First-principles data

- orthorhombic Na3NbS2Se2 (Cmm2): PET-OMat-S (machine-learned potential) (remark: without LO-TO splitting) ω_max(Γ) 426 cm-1
- rhombohedral Ca2Cu3Ga (R-3m): DFT-HSE06 (remark: without LO-TO splitting) ω_max(Γ) 212 cm-1